- dissociation of adsorbed SiHCl into adsorbed SiH and Cl on Mo(321): rev-vdW-DF2 (remark: not checked against measurements) ΔE of reaction with adsorbates at infinite separation -1.22 eV
- CH2CH(ads) → CH2(ads) + CH(ads) on Ir(211): RPBE//rev-vdW-DF2 (remark: not checked against measurements) ΔE of reaction with adsorbates at infinite separation -0.15 eV